r2SCAN+rVV10 run on GePb5C5Sn (Pmm2) finished: spectral reflectance at 589 nm = 37.22 %, extinction coefficient k at 589 nm = 1.586, optical constant n at 193 nm = 1.603, extinction coefficient k at 193 nm = 2.161
r2SCAN+rVV10 run on MnRh3O8 (R-3m) (remark: doubtful) finished: spectral reflectance at 589 nm = 22.17 %, optical constant n at 589 nm = 2.578, extinction coefficient k at 589 nm = 0.669, optical constant n at 193 nm = 1.725, extinction coefficient k at 193 nm = 1.637
PBEsol run on Co4Ru3Al (Cm), using the Co4Cu3Al cell parameters finished: spectral reflectance at 589 nm = 74.10 %, optical constant n at 589 nm = 3.032, extinction coefficient k at 589 nm = 5.529, optical constant n at 193 nm = 1.175, extinction coefficient k at 193 nm = 2.172
r2SCAN-L run on Ga3Al3N5P (Pmm2), -1.5% [010] uniaxial strain, lateral dimensions fixed finished: spectral reflectance at 589 nm = 18.55 %, optical constant n at 589 nm = 2.510, extinction coefficient k at 589 nm = 0.078, optical constant n at 193 nm = 2.598, extinction coefficient k at 193 nm = 1.891
HSE06+BSE run on B1 MgTe, uniaxially strained by -0.5% along [001] finished: spectral reflectance at 589 nm = 29.88 %, optical constant n at 589 nm = 3.412
LAK run on gamma-GeTe, pressure: 4 GPa finished: spectral reflectance at 589 nm = 79.17 %, optical constant n at 193 nm = 1.673, extinction coefficient k at 193 nm = 1.478 [observed: GeTe (distorted rock-salt, R3m) at ambient pressure: refractive index 6 (electronic part, low-frequency (long-wavelength) limit)]
PBEsol run on Ti5Rh4Al (P4/mmm) finished: spectral reflectance at 589 nm = 49.32 %, optical constant n at 589 nm = 3.422, extinction coefficient k at 589 nm = 2.730, optical constant n at 193 nm = 1.125, extinction coefficient k at 193 nm = 2.500, minimum optical phonon frequency ω_min at the Γ point (imaginary modes negative) = 60.96 cm-1
PBEsol run on Ca3RhO6 (Fm-3m) finished: spectral reflectance at 589 nm = 9.891 %, optical constant n at 589 nm = 1.206, extinction coefficient k at 589 nm = 0.698, optical constant n at 193 nm = 1.966, extinction coefficient k at 193 nm = 1.360
PBEsol run on In2AlN2As (P3m1) (remark: doubtful) finished: spectral reflectance at 589 nm = 45.97 %, optical constant n at 589 nm = 2.617, optical constant n at 193 nm = 1.376
v2-sregTM run on V5RhGa2 (P-4m2) finished: spectral reflectance at 589 nm = 61.61 %, optical constant n at 589 nm = 3.375, extinction coefficient k at 589 nm = 4.004, optical constant n at 193 nm = 1.303, extinction coefficient k at 193 nm = 2.209
r²SCAN run on In2B3N3P2 (I-4m2) finished: spectral reflectance at 589 nm = 59.47 %, optical constant n at 193 nm = 1.474, extinction coefficient k at 193 nm = 1.610
rev-vdW-DF2 run on Ga4S2Se3Te (Pm) finished: spectral reflectance at 589 nm = 33.56 %, optical constant n at 589 nm = 3.550, extinction coefficient k at 589 nm = 0.820, optical constant n at 193 nm = 1.716, extinction coefficient k at 193 nm = 2.366
PBEsol run on Zr3NbTi2Ge4 (Amm2) finished: spectral reflectance at 589 nm = 50.81 %, optical constant n at 589 nm = 3.478, extinction coefficient k at 589 nm = 2.869, optical constant n at 193 nm = 2.020, extinction coefficient k at 193 nm = 2.833
PBEsol run on Rh4CuAl5 (P4/mmm) finished: spectral reflectance at 589 nm = 55.18 %, optical constant n at 589 nm = 2.310, extinction coefficient k at 589 nm = 3.108, optical constant n at 193 nm = 1.903, extinction coefficient k at 193 nm = 1.856
TASK run on CoGe (P63/mmc) finished: spectral reflectance at 589 nm = 48.26 %, optical constant n at 589 nm = 1.982, extinction coefficient k at 589 nm = 2.536, optical constant n at 193 nm = 1.541, extinction coefficient k at 193 nm = 2.739
LDA run on Pt5Cu (Cmmm), using the Pt5Au cell parameters finished: spectral reflectance at 589 nm = 73.74 %, optical constant n at 589 nm = 1.974, extinction coefficient k at 589 nm = 4.607, optical constant n at 193 nm = 1.774, extinction coefficient k at 193 nm = 1.535